Calculated properties

Q: What does DFT (PBEsol) give for rhombohedral Pb₃GeSi₆ [R3m]?
A: The lowest q = 0 optical phonon frequency ν_opt (minus sign if imaginary) is 26.60 cm⁻¹.

Q: What does r2SCAN meta-GGA give for monoclinic Cu₂Sc₂SO₃ [Cm]?
A: The lowest q = 0 optical phonon frequency ν_opt (minus sign if imaginary) is 73.72 cm⁻¹.

Q: What does HSE06 hybrid DFT give for rhombohedral ordered Mg₀.₆Hg₀.₄Te [R3m]?
A: The lowest q = 0 optical phonon frequency ν_opt (minus sign if imaginary) is 17.88 cm⁻¹.

Q: What does rVV10 give for triclinic MoN₂F₄ [P1̄] (ε_[100] = +1.6%, uniaxial)?
A: The lowest q = 0 optical phonon frequency ν_opt (minus sign if imaginary) is 28.47 cm⁻¹.

Q: What does HSE06+D3(BJ) give for rhombohedral Ca₂GeI₆ [R3̄m] (in the unit cell of Sr₂GeI₆)?
A: The lowest q = 0 optical phonon frequency ν_opt (minus sign if imaginary) is -28.72 cm⁻¹.

Task: estimate the DFT (PBEsol) result for tetragonal Cu₃PtGa₄ [P4/mmm].
Answer: lowest q = 0 optical phonon frequency ν_opt (minus sign if imaginary) 19.62 cm⁻¹

Q: What does DFT (PBEsol) give for rhombohedral Zr₂GeC [R3m]?
A: The lowest q = 0 optical phonon frequency ν_opt (minus sign if imaginary) is 103.1 cm⁻¹.

Task: estimate the r2SCAN+D3(BJ) result for triclinic Al₂Ti₄O₁₁ [P1̄].
Answer: lowest q = 0 optical phonon frequency ν_opt (minus sign if imaginary) 79.20 cm⁻¹, direction-averaged optical dielectric constant 3.770 and polarization-averaged long-wavelength refractive index 1.942

Q: What does DFT (PBEsol) give for LaAg2Al2 [I4/mmm] (at 1.5 GPa)?
A: The lowest q = 0 optical phonon frequency ν_opt (minus sign if imaginary) is 61.15 cm⁻¹.

Q: What does AM05 give for tetragonal AgZn₂InSe₄ [I4̄2m]?
A: The lowest q = 0 optical phonon frequency ν_opt (minus sign if imaginary) is 48.90 cm⁻¹.

Q: What does rVV10 give for GeAs2Te4 [R-3m]?
A: The lowest q = 0 optical phonon frequency ν_opt (minus sign if imaginary) is -68.73 cm⁻¹.

Task: estimate the HSE06 hybrid DFT result for ThSeF2 [Pmmn].
Answer: lowest q = 0 optical phonon frequency ν_opt (minus sign if imaginary) 70.67 cm⁻¹